Computed values

CdHgZn3Te5 (space group R3m) was studied in PBEsol, where its harmonic average of the effective mass of holes over crystal directions equals 0.122 m₀, its VRH shear modulus G equals 18.73 GPa, its modulus of elasticity (Hill average) equals 49.45 GPa, its stiffness matrix element C11 equals 70.64 GPa and its stiffness matrix element C12 equals 34.27 GPa.
gallium orthovanadate (GaVO4) (space group I-4) was studied in PBEsol (remark: doubtful), where its harmonic average of the effective mass of holes over crystal directions equals 4.444 m₀ and its Poisson's ratio (Voigt–Reuss–Hill average) equals 0.152.
KY2NbO6 (space group R3) was studied in OFR2 (remark: doubtful), where its harmonic average of the effective mass of holes over crystal directions equals 2.547 m₀.
Within r²SCAN, GaAlBP3 (space group P3m1) is found to have a harmonic average of the effective mass of holes over crystal directions of 0.278 m₀.
platinum(II) sulfate (PtSO4) (space group I-4) was studied in SCAN (remark: doubtful), where its harmonic average of the effective mass of holes over crystal directions equals 2.193 m₀.
Within r²SCAN, Cs2Sn2Cl5I (space group Amm2) is found to have a harmonic average of the effective mass of holes over crystal directions of 0.196 m₀.
H2Sn2SOI2 (space group Cm) was studied in rVV10 (remark: doubtful), where its harmonic average of the effective mass of holes over crystal directions equals 0.861 m₀.
Ge2PtSe3S3 (space group Cm) was studied in rVV10 (remark: doubtful: the gap is so narrow that the bands may be inverted), where its harmonic average of the effective mass of holes over crystal directions equals 0.358 m₀.
Be2GeSiAs4 (space group I-4) was studied in HISS, where its harmonic average of the effective mass of holes over crystal directions equals 0.221 m₀.
HgGaAlSe4 (space group I-4) was studied in r²SCAN, where its harmonic average of the effective mass of holes over crystal directions equals 0.406 m₀ and its ω_max(Γ) of the simulation cell equals 369.0 cm-1.
YGaAl2N4 (space group P-42m) (lattice fixed to that of InGaAl2N4) was studied in r²SCAN, where its harmonic average of the effective mass of holes over crystal directions equals 1.645 m₀.
LiCd2InSe4 (space group I-42m) was studied in PBEsol, where its harmonic average of the effective mass of holes over crystal directions equals 0.303 m₀, its VRH shear modulus G equals 14.18 GPa, its modulus of elasticity (Hill average) equals 38.12 GPa, its stiffness matrix element C11 equals 50.88 GPa, its stiffness matrix element C12 equals 34.34 GPa and its stiffness matrix element C13 equals 35.94 GPa.
Within PBEsol, MgCd2ZnSe4 (space group P-42m) is found to have a harmonic average of the effective mass of holes over crystal directions of 0.251 m₀, a VRH shear modulus G of 17.62 GPa, a modulus of elasticity (Hill average) of 47.63 GPa, a stiffness matrix element C11 of 68.30 GPa and a stiffness matrix element C12 of 46.53 GPa.
Nb2O2I3Br (space group P1) was studied in PBEsol (remark: doubtful), where its harmonic average of the effective mass of holes over crystal directions equals 3.802 m₀.
MgHg2S3 (space group Cc) was studied in LDA, where its harmonic average of the effective mass of holes over crystal directions equals 0.234 m₀.
BaAu2SnSe4 (space group I222) was studied in LDA, where its harmonic average of the effective mass of holes over crystal directions equals 0.550 m₀.
CsIn4I5 (space group I4/m) was studied in PBEsol, where its harmonic average of the effective mass of holes over crystal directions equals 0.572 m₀, its stiffness matrix element C11 equals 34.13 GPa, its stiffness matrix element C12 equals 9.14 GPa, its stiffness matrix element C13 equals 3.03 GPa and its stiffness matrix element C33 equals 39.81 GPa.
Within mBJ, Li2YAlO4 (space group I-42m) is found to have a harmonic average of the effective mass of holes over crystal directions of 2.485 m₀.
Sc4PN3 (space group Pm-3m) was studied in HISS (remark: doubtful: the gap is so narrow that the bands may be inverted), where its harmonic average of the effective mass of holes over crystal directions equals 0.113 m₀.
Within HSE06+D3(BJ), SrGa2H6 (space group R3m) (remark: doubtful) is found to have a harmonic average of the effective mass of holes over crystal directions of 0.957 m₀.
BiSbS2O2 (space group Cmcm) was studied in HSE06, where its harmonic average of the effective mass of holes over crystal directions equals 0.685 m₀.
Cs2K2Cd2Te3Se (space group C2) was studied in optB88-vdW (remark: doubtful), where its harmonic average of the effective mass of holes over crystal directions equals 0.281 m₀.
Within r2SCAN+D3(BJ), LaAl2LuO6 (space group P3m1) is found to have a harmonic average of the effective mass of holes over crystal directions of 1.664 m₀.
SbSO3F (space group P21/m) was studied in PBEsol, where its harmonic average of the effective mass of holes over crystal directions equals 1.668 m₀.
CsIn3Br4 (space group Cmmm) was studied in r²SCAN (remark: doubtful), where its harmonic average of the effective mass of holes over crystal directions equals 0.369 m₀.
Within PBEsol, CdAl4As4S (space group R3m) is found to have a harmonic average of the effective mass of holes over crystal directions of 0.278 m₀, a VRH shear modulus G of 34.43 GPa, a modulus of elasticity (Hill average) of 88.71 GPa, a stiffness matrix element C11 of 122.5 GPa and a stiffness matrix element C12 of 45.71 GPa.
Within TASK, Sn2Pb3SeTe4 (space group R3m) (remark: doubtful) is found to have a harmonic average of the effective mass of holes over crystal directions of 0.126 m₀.
Within r²SCAN, ordered Hg0.25Mg0.75Se (space group P-43m) is found to have a harmonic average of the effective mass of holes over crystal directions of 0.430 m₀.
ZrTi2S3H3Br3 (space group Cm) was studied in mTASK, where its harmonic average of the effective mass of holes over crystal directions equals 1.006 m₀.
Within LAK, magnesium hafnate (MgHfO3) (space group Cmcm) is found to have a harmonic average of the effective mass of holes over crystal directions of 0.916 m₀.
In3P2As (space group Pmn21) was studied in LMBJ, where its harmonic average of the effective mass of holes over crystal directions equals 0.217 m₀.
Rb3K3OTe2 (space group Fmm2) was studied in r²SCAN, where its harmonic average of the effective mass of holes over crystal directions equals 0.758 m₀, its ω_max(Γ) of the simulation cell equals 325.4 cm-1 and its ΔE_mix vs. Fm-3m Rb6OTe2 and Fm-3m K6OTe2 equals 4.180 meV per atom.